formula, symmetry, functional, result
SrRh₂Ga₉, "P6/mmm, No. 191", r2SCAN meta-GGA, Sr 4d partial density of states at the Fermi level per eV per Sr atom 0.15; Rh 4d partial density of states at the Fermi level per eV per Rh atom 0.13; Ga 4s partial density of states at the Fermi level per eV per Ga atom 0.022; Ga 4p partial density of states at the Fermi level per eV per Ga atom 0.11
Tl₃AgMn₂Cl₉, "P3̄m1, No. 164", r2SCAN+U+rVV10, ρλ along the worst axis 83.9 ×10⁻¹⁶ Ω m²; current spin polarization 100 %